Calculations on restructured a-SiO2 with OH groups after adsorption of 4.1 HCl molecules per nm² (simulation cell with a 1.45 nm² cross-section parallel to the surface) with r2SCAN+rVV10 (remark: a rebuilt layer, which a real surface needn't reach; from a provisional projection; one patch of a glass that a learned potential made) yield a mean Cl-Si ICOHP for added chlorine bonded to 1 Si of -8.09 eV and a mean ICOBI per Cl–Si bond, added Cl with 1 Si neighbours of 0.91.
Calculations on a reconstruction of the clean β-phase Si3N4 (0001) face, with 2.0 N removed per nm² and 3 Cl put in place of each (simulation cell with a 1.50 nm² cross-section parallel to the surface) with r2SCAN+rVV10 (remark: a rebuilt layer, which a real surface needn't reach; from a provisional projection) yield a mean Cl-Si ICOHP for added chlorine bonded to 1 Si of -8.04 eV and a mean ICOBI per Cl–Si bond, added Cl with 1 Si neighbours of 0.91.